Calculated properties

## amorphous In-Ga-Zn oxide (In:Ga:Zn = 2:1:3), O atom (bonded to 1 Ga and 2 Zn; 2.32 Å from the defect) at interstitial H (charge -1; as H on metal; nearest metals In at 1.7 Å, Ga at 2.6 Å, Zn at 2.7 Å, Ga at 2.8 Å and Zn at 3.1 Å)
DFT-r2SCAN results
remark: such values missed their lab check; a learned potential made the glass; usually not the lowest form at this charge; includes a lasting rearrangement of the glass
C_Q(¹⁷O): 5.43 MHz
electric-field-gradient (EFG) asymmetry η: 0.28

## amorphous InGaZnO4 quenched at 3 K/ps, O atom (bonded to 1 In and 2 Ga; 1.84 Å from the defect) at interstitial H (charge +1; as a hydroxyl; nearest metals Ga at 2.3 Å, Ga at 2.4 Å, In at 2.6 Å, Ga at 3.0 Å and Ga at 3.0 Å)
LAK on r2SCAN geometries results
remark: such values missed their lab check; a learned potential made the glass
C_Q(¹⁷O): 4.76 MHz

## amorphous In-Ga-Zn oxide (In:Ga:Zn = 1:1:4), O atom (bonded to 1 In, 1 Ga and 1 Zn; 1.72 Å from the defect) at interstitial H (charge -1; as a hydroxyl; nearest metals Zn at 2.4 Å, Zn at 2.6 Å, Zn at 2.6 Å, Ga at 2.7 Å and In at 2.7 Å)
HSE06 on r2SCAN geometries results
remark: such values missed their lab check; a learned potential made the glass; the structure isn't a minimum in HSE06; it may ionize in a larger cell; metals trap two of the electrons, and in HSE06 such forms are almost never as stable as charge +1
C_Q(¹⁷O): 4.67 MHz

## amorphous In-Ga-Zn-O (In:Ga:Zn = 1:2:1), O atom (bonded to 1 In, 2 Ga and 1 Zn; 2.88 Å from the defect) at an O vacancy (charge +2; the missing O was bonded to 3 Ga; nearest metals Ga at 2.5 Å, Ga at 2.7 Å, Ga at 3.3 Å, Zn at 3.3 Å and Zn at 3.4 Å)
LAK on r2SCAN geometries results
remark: such values missed their lab check; a learned potential made the glass; includes a lasting rearrangement of the glass; the sign means little, as η is near 1
C_Q(¹⁷O): -3.08 MHz